{"formula": "LaCrSe3", "sg": "Pnma", "xc": "DFT-r2SCAN", "m*_DOS (electrons) [m_0]": 0.70, "300 K effective density of conduction-band states NC [cm^-3]": 1.5e+19, "energy of the next same-spin conduction band above the lowest conduction band [eV]": 0.27, "effective mass of a hole (m*h) [m_0]": 0.46, "hole DOS mass mdh [m_0]": 0.55, "effective density of states at the valence band edge at room temperature [cm^-3]": 1e+19}
{"formula": "RbPaBi2", "sg": "R-3m", "xc": "DFT-HSE06", "calculated min. direct gap [eV]": 1.54, "calculated electronic band gap Eg with SOC included [eV]": 0.63, "calculated SOC-corrected minimum direct gap [eV]": 1.16}
{"formula": "In₃Zr₄Sc₂C₃", "sg": "No. 15", "xc": "DFT-r2SCAN", "product of resistivity and electron mean free path along the least favourable axis [×10⁻¹⁶ Ω m²]": 84.5}
{"formula": "Am₂OCl₈", "sg": "No. 71", "xc": "r2SCAN+rVV10", "largest spin magnetic moment in an atom-centered sphere [μ_B]": 4.30}